Calculated properties

* α-Ga2O3 (R-3c) with Si on 1.56% of the Ga sites (6.5×10²⁰ cm⁻³), periodic array of neutral dopants, at the undoped r2SCAN lattice, no spin-orbit coupling: r2SCAN (remark: the same calculation in HSE06 missed its lab check) theoretical change in the band gap (undoped host with as many electrons in jellium) -0.009 eV, optical effective mass (undoped host with as many electrons in jellium) 0.373 m_e, unscreened plasma energy (undoped host with as many electrons in jellium) 1.55 eV
* bulk AlAs (F-43m) in which 3.12% of the arsenic sites are occupied by silicon (impurity density 6.8×10²⁰ cm⁻³), periodic array of neutral dopants, at the undoped r2SCAN lattice, no spin-orbit coupling: LAK on r²SCAN geometries (remark: the same calculation in HSE06 missed its lab check) theoretical change in the band gap (undoped host with as many holes in jellium) 0.021 eV, optical effective mass (undoped host with as many holes in jellium) 0.571 m_e, unscreened plasma energy (undoped host with as many holes in jellium) 1.28 eV
* Re-substituted 2H-MoSe₂ (P63/mmc, 4.17% of Mo replaced, N_Re = 6.7×10²⁰ cm⁻³), bulk layered crystal, periodic array of neutral dopants, at the undoped r2SCAN+rVV10 lattice, no spin-orbit coupling: r²SCAN on r²SCAN+rVV10 geometries (remark: the same calculation in HSE06 missed its lab check) theoretical change in the band gap (undoped host with as many electrons in jellium) -0.002 eV
* AlP (F-43m) with Sn on 1.56% of the Al sites (3.8×10²⁰ cm⁻³), periodic array of neutral dopants, at the undoped r2SCAN lattice, no spin-orbit coupling: LAK on r²SCAN geometries (remark: the same calculation in HSE06 missed its lab check) theoretical change in the band gap (undoped host with as many electrons in jellium) -0.001 eV, optical effective mass (undoped host with as many electrons in jellium) 0.419 m_e, unscreened plasma energy (undoped host with as many electrons in jellium) 1.12 eV
* rutile GeO₂ (P42/mnm) containing 1.5×10²¹ cm⁻³ substitutional H on O sites (2.08% site fraction), periodic array of neutral dopants, at the undoped r2SCAN lattice, no spin-orbit coupling: HSE06 on r²SCAN geometries (remark: this method missed its lab check) theoretical change in the band gap (undoped host with as many electrons in jellium) -0.132 eV, rise of the absorption edge (undoped host with as many electrons in jellium) 1.462 eV, optical effective mass (undoped host with as many electrons in jellium) 0.455 m_e, unscreened plasma energy (undoped host with as many electrons in jellium) 2.13 eV
* AlSb:Si (F-43m, [Si] = 1.1×10²¹ cm⁻³, 6.25% of the Sb sublattice), periodic array of neutral dopants, at the undoped r2SCAN+rVV10 lattice, no spin-orbit coupling: TASK on r²SCAN geometries (remark: the same calculation in HSE06 missed its lab check) theoretical change in the band gap (undoped host with as many holes in jellium) 0.039 eV, optical effective mass (undoped host with as many holes in jellium) 0.438 m_e, unscreened plasma energy (undoped host with as many holes in jellium) 1.84 eV
* Si3Ge (P-4m2) with Tl on 2.08% of the Si sites (7.5×10²⁰ cm⁻³), ordered alloy, periodic array of neutral dopants, site beside 2 Si and 2 Ge, at the undoped r2SCAN lattice, site symmetry mm2, no spin-orbit coupling: LAK on r²SCAN geometries (remark: the same calculation in HSE06 missed its lab check; another form is close in energy, and other methods may prefer it) theoretical change in the band gap (undoped host with as many holes in jellium) 0.015 eV, optical effective mass (undoped host with as many holes in jellium) 0.360 m_e, unscreened plasma energy (undoped host with as many holes in jellium) 1.70 eV
* AlAs:Cd (F-43m, [Cd] = 1.4×10²¹ cm⁻³, 6.25% of the Al sublattice), periodic array of neutral dopants, at the undoped r2SCAN lattice, no spin-orbit coupling: HSE06 on r²SCAN geometries (remark: this method missed its lab check) theoretical change in the band gap (undoped host with as many holes in jellium) 0.020 eV, optical effective mass (undoped host with as many holes in jellium) 0.554 m_e, unscreened plasma energy (undoped host with as many holes in jellium) 1.84 eV
* GaAlAs2 (P-4m2) with Si on 6.25% of the Al sites (6.8×10²⁰ cm⁻³), ordered alloy, periodic array of neutral dopants, at the undoped r2SCAN lattice, no spin-orbit coupling: LAK on r²SCAN geometries (remark: the same calculation in HSE06 missed its lab check) theoretical change in the band gap (undoped host with as many electrons in jellium) -0.003 eV
* bulk GaP (F-43m) in which 3.12% of the gallium sites are occupied by silicon (impurity density 7.7×10²⁰ cm⁻³), periodic array of neutral dopants, at the undoped r2SCAN lattice, no spin-orbit coupling: r2SCAN (remark: the same calculation in HSE06 missed its lab check) theoretical change in the band gap (undoped host with as many electrons in jellium) -0.009 eV
* 3C-SiC (F-43m) with Se on 3.12% of the C sites (1.5×10²¹ cm⁻³), periodic array of neutral dopants, at the undoped r2SCAN lattice, no spin-orbit coupling: TASK on r²SCAN geometries (remark: the same calculation in HSE06 missed its lab check) theoretical change in the band gap (undoped host with as many electrons in jellium) -0.087 eV, optical effective mass (undoped host with as many electrons in jellium) 0.382 m_e, unscreened plasma energy (undoped host with as many electrons in jellium) 3.30 eV
* InGaZnO4 (R3m) with I on 2.78% of the O sites (1.4×10²¹ cm⁻³), crystal with Ga and Zn in separate layers, periodic array of neutral dopants, site beside 1 Ga and 3 Zn, at the undoped r2SCAN lattice, no spin-orbit coupling: LAK on r²SCAN geometries (remark: the same calculation in HSE06 missed its lab check) theoretical change in the band gap (undoped host with as many electrons in jellium) 0.017 eV, rise of the absorption edge (undoped host with as many electrons in jellium) 1.343 eV, optical effective mass (undoped host with as many electrons in jellium) 0.465 m_e, unscreened plasma energy (undoped host with as many electrons in jellium) 2.01 eV
* P-4m2 phase of InAlP₂ with silicon substituted for 6.25% of its indium atoms (6.8×10²⁰ dopants per cm³), ordered alloy, periodic array of neutral dopants, at the undoped r2SCAN lattice, no spin-orbit coupling: LAK on r²SCAN geometries (remark: the same calculation in HSE06 missed its lab check) theoretical change in the band gap (undoped host with as many electrons in jellium) 0.001 eV
* AlAs:Te (F-43m, [Te] = 1.4×10²¹ cm⁻³, 6.25% of the As sublattice), periodic array of neutral dopants, at the undoped r2SCAN lattice, no spin-orbit coupling: r2SCAN (remark: the same calculation in HSE06 missed its lab check) theoretical change in the band gap (undoped host with as many electrons in jellium) -0.020 eV, optical effective mass (undoped host with as many electrons in jellium) 0.438 m_e, unscreened plasma energy (undoped host with as many electrons in jellium) 2.07 eV
* selenium-doped c-BN (F-43m) (Se on 3.12% of N sites, 2.7×10²¹ Se atoms per cm³), periodic array of neutral dopants, at the undoped r2SCAN lattice, no spin-orbit coupling: LAK on r²SCAN geometries (remark: the same calculation in HSE06 missed its lab check) theoretical change in the band gap (undoped host with as many electrons in jellium) -0.047 eV, optical effective mass (undoped host with as many electrons in jellium) 0.448 m_e, unscreened plasma energy (undoped host with as many electrons in jellium) 2.86 eV